Simulation summary

compound & space group & system & method & ⁵⁷Fe isomer shift [mm/s] \\
\hline
Fe$_3$NiP$_4$ (iron nickel phosphide) & Pm, no. 6 & element: Fe & r2SCAN, calibrated & 0.29 \\